First-principles data

According to RPBE, substitutional N adjacent to substitutional As in Ge (trigonal C_3v center with net charge 0, cell parameters taken from experiment) has a mean N–Ge distance over 3 neighbors of the defect N atom in a 64-site cell with one k-point of 1.959 Å.